1. amorphous oxide with a metal composition of In:Ga:Zn = 3:1:2, O atom (bonded to 3 In and 1 Zn; 2.60 Å from the defect) at interstitial H (charge -1; as a hydroxyl; nearest metals Zn at 2.6 Å, In at 2.8 Å, Ga at 2.8 Å, In at 2.8 Å and Zn at 2.9 Å): r2SCAN (remark: not checked against measurements; a learned potential made the glass; it may ionize in a larger cell; metals trap two of the electrons, and in HSE06 such forms are almost never as stable as charge +1; without the cell's charged background, about 0.2 eV higher per unit of positive charge; with the core hole its sign may differ) initial-state chemical shift of the O 1s binding energy from its mean in the defect-free film -0.48 eV, ΔE_B(O 1s, initial state) with respect to the same site in the defect-free cell -0.25 eV
2. NO adsorbed on Mo(110) precovered with 1.1 PhMe per nm², surface cell area 1.75 nm²: optB88-vdW//rev-vdW-DF2 (remark: the same calculation in rev-vdW-DF2 missed its lab check on clean surfaces; the clean surface's cell may differ in width) ΔE_ads relative to the clean surface (positive = weaker adsorption) -0.05 eV
3. N_O defect near the interface between amorphous Al2O3 and the amorphous InGaZnO4 beneath it, 6.6 Å into the amorphous InGaZnO4 from interface 2, at a site bonded to 2 Ga + 1 In + 1 Zn, Fermi level at the VBM of amorphous InGaZnO4, against N2 molecules and O2 molecules: r2SCAN (remark: one site in one model; includes a wider rearrangement of the stack; not checked against measurements) ΔH_f (q = -1) 5.10 eV
4. low quartz (silica), pair made of F at the O position and Sn at the Si position, total magnetization (μB): 1 for q = 0, 0 for q = -1, metastable minimum for q = -1: DD-r2SCAN (remark: it has rearranged away from the named sites; such values missed their lab check) relaxation energy in charge state 0, from the equilibrium geometry of charge state -1 1.34 eV, Huang–Rhys factor S for relaxation in charge state 0 from the geometry of charge state -1 58, effective mode energy in charge state 0, one-dimensional 0/-1 configuration coordinate 18 meV, relaxation energy in charge state -1, from the equilibrium geometry of charge state 0 1.46 eV, Huang–Rhys factor S for relaxation in charge state -1 from the geometry of charge state 0 55, effective mode energy in charge state -1, one-dimensional 0/-1 configuration coordinate 22 meV